Computed values

With DFT-PBEsol, we obtain for a (110) film of PtAgCuZn (roughly 9 angstroms thick, using the ordered phase's crystallographic axes, outermost silver atoms replaced by cadmium) a work function of 4.71 eV.
Calculations on ZrMoTe4 in P2_1/m, monoclinic with vdW-DF yield a density of states within about 0.4 eV of the Fermi level of 0.449 states/eV per atom.
Calculations on the (001) surface of fcc Ir in Fm-3m (13.4 Å film) with DFT-PBEsol yield a work function of 5.67 eV. When the (001) surface of Ir (Fm-3m) is measured, the work function is 5.67 eV (fcc, single crystal, (001) face).
Calculations on Sn2PtS3Se3 in Cm, monoclinic with r²SCAN+rVV10 yield an electron effective mass of 0.74 electron masses.
With DFT-PBEsol, we obtain for BaSrCuWO6 in I-4 (remark: doubtful: the average over energy may be far from the value at the Fermi level itself, and can even change the other way) a density of states within about 0.4 eV of the Fermi level of 0.158 states/eV per atom and a spin polarisation near the Fermi level of -10.78 %.
Calculations on ordered MoGe0.5Si1.5 in Amm2, orthorhombic with DFT-PBEsol yield a density of states within about 0.4 eV of the Fermi level of 0.147 states/eV per atom.
Calculations on In2GaAl3N6 in Cm, monoclinic with DFT-PBE yield a lattice constant a of 12.11 Å, a lattice constant b of 3.273 Å and a lattice constant c of 7.802 Å.
Calculations on a sheet of InS in P6_3/mmc, hexagonal (1-layer) with HSE06@PBE yield an ionization energy of 6.93 eV.
With DFT-PBE, we obtain for the (11-20) surface of PbSnSSe in R3m (8.4 Å film) an ionization energy of 4.45 eV.
With DFT (LDA), we obtain for neutral Li at an interstitial site in InAl2As3 in P3m1, trigonal (24-atom supercell, referenced to the pure elements) (remark: doubtful) a formation energy of -0.01 eV.
Calculations on P replacing Si (next to 3 Ge and 1 Si) in ordered Ge0.7Si0.3 in Cm, monoclinic (1 out of 9) with GFN1-xTB (tight binding) yield a calculated widest gap near the Fermi level of 0.290 eV and a calculated gap between filled and empty levels of 0.000 eV.
Calculations on a sheet of ZrPI in P3m1, trigonal (4-layer) with DFT (LDA) yield a cleavage energy of 0.48 J/m².
Calculations on neutral S on the Se site (site 1 of 2) in ordered SnS1.5Se0.5 in P3m1, trigonal (36-atom host supercell) with PBE+D3(BJ) yield a mean outward shift of the defect site's first shell of neighbours of -0.029 Å and a largest shift of a host atom of 0.029 Å.
Calculations on the (100) surface of Co3Pd4 in C2/m, monoclinic (t_film = 10.5 Å) with DFT-PBEsol yield a density of states within about 0.2 eV of the Fermi level of 1.153 states/eV per atom, a spin polarisation near the Fermi level of -76.77 % and a largest spin moment on one atom of 1.977 μB.
Calculations on the (100) surface of monoclinic WP2 (t_film = 14.9 Å) with DFT-PBE yield a density of states within about 0.2 eV of the Fermi level of 0.442 states/eV per atom.
With PBE+D3(BJ), we obtain for a sheet of PbZnTe2 in P6_3mc, hexagonal (1-layer) (remark: doubtful) an ionization energy of 5.40 eV.
With GFN1-xTB (tight binding), we obtain for In5Ga2N7 in R3m, rhombohedral an elastic constant C44 of 32.15 GPa.
With DFT-r2SCAN, we obtain for Cd replacing Na in NaYS2 in R-3m, rhombohedral (1 out of 7) a substitution energy of 2.95 eV.
With DFT-r2SCAN, we obtain for a neutral vacancy on the Ga sublattice in Cr2GaC MAX phase (32-atom host supercell) a density of states within about 0.4 eV of the Fermi level of 0.767 states/eV per atom.
With DFT-r2SCAN, we obtain for the (010) surface of SnGeSiN4 in P2_1/m, monoclinic (t_film = 6.3 Å) an ionization energy of 6.12 eV.
With DFT-PBEsol, we obtain for Sb replacing S in a sheet of Pt3SSe5 (1 out of 4) a net spin moment of the cell of 1 μB and a largest spin moment on one atom of 0.071 μB.
Calculations on ZnIn3Se3S in Pm-3m, cubic with DFT (LDA) yield a formation energy of -0.47 eV per atom.
Calculations on the (110) surface of Li2PdIn in F-43m (8.9 Å film) with PW91 yield a density of states within about 0.2 eV of the Fermi level of 0.481 states/eV per atom.
Calculations on the (100) surface of CaSc2CO2 in I4/mmm, tetragonal (t_film = 3.9 Å) with DFT-PBE yield a surface energy of 0.82 J/m².